Simulation summary

uncovered Ir(111) surface, reaction Ni(CO)4 → Ni(CO)3* + CO* (dissociative adsorption), surface supercell of 1.02 nm² by r2SCAN+rVV10 => Ni-C distance at the transition state (a bond that the reaction breaks) 2.62 Å, lower bound on the transition state's imaginary frequency 30 cm-1
uncovered Ru(0001) surface, reaction Ni(CO)4 → Ni(CO)3* + CO* (dissociative adsorption), surface supercell of 1.01 nm² by r2SCAN+rVV10 (remark: other bonds change too) => Ni-C distance at the transition state (a bond that the reaction breaks) 2.05 Å, lower bound on the transition state's imaginary frequency 40 cm-1